Crystal, System, Method, Remark, Result
gas-phase reaction CH3C(O)OH + cyclo[OSiH2OSiH2] → CH3C(O)OSiH2OSiH2OH, second reactant: a molecular model of a siloxane ring of two Si; surface modeled: silica, transition-state theory with Eckart tunneling on PW6B95-D3(BJ)//ωB97X-D3(BJ), "not checked against measurements; overstated, as the saddle lies below the reactants", log₁₀ of the rate coefficient in cm³ molecule⁻¹ s⁻¹ at 100 °C in the high-pressure limit -11.1; log₁₀ of the rate coefficient in cm³ molecule⁻¹ s⁻¹ at 200 °C in the high-pressure limit -11.8; log₁₀ of the rate coefficient in cm³ molecule⁻¹ s⁻¹ at 300 °C in the high-pressure limit -12.3; log₁₀ of the rate coefficient in cm³ molecule⁻¹ s⁻¹ at 400 °C in the high-pressure limit -12.6
Σ5 [001] asymmetric tilt CSL boundary joining the (430) and (100) planes in fcc copper, -, DFT-r2SCAN, not checked against measurements, interfacial work of separation 2.79 J/m²
non-crystalline Ga-Zn oxide of metal composition Ga:Zn = 1:1, "Ga atom (bonded to 5 O; 2.39 Å from the defect) at interstitial H (charge -1; as a hydroxyl; nearest metals Ga at 2.4 Å, Zn at 2.4 Å, Ga at 2.7 Å, Ga at 2.8 Å and Ga at 2.8 Å)", DFT-r2SCAN, "not checked against measurements; a learned potential made the glass; metals trap two of the electrons, and in HSE06 such forms are almost never as stable as charge +1; includes a lasting rearrangement of the glass; without the cell's charged background, about 0.2 eV higher per unit of positive charge; with the core hole its sign may differ", initial-state contribution to the Ga 1s binding energy shift from the average over Ga atoms in the defect-free film 0.25 eV; initial-state Ga 1s core-level shift (CLS) from the same atom's binding energy in the pristine structure -0.03 eV
the reaction HCl* + O* → OH* + Cl* on Si-terminated C54-TiSi2(111), -, harmonic transition-state theory on rev-vdW-DF2, this method missed its lab check on barriers, "log10 k_b (s⁻¹ per site, unit coverages) at 300 °C 9.7"